| Formula | System | Theory | Remark | avg. bond length (stretching bonds) [Å] | Axial component of the bond's Cartesian interatomic force constant [eV/Å²] |
|---|---|---|---|---|---|
| α-cristobalite SiO2(101) with 4.9 single silanols per nm² | band of the symmetric C-H stretch of CH3 bonded to N (2 modes per cell) at the reacting site after the step O-HfCl3* + Me2NNH2 → O-HfCl2(NHNMe2)* + HCl (earlier: HfCl4 binds at O-H and loses Cl as HCl), 1.6 nm² cell | r2SCAN+rVV10 | the product may have lower forms | 1.096 | 28.9 |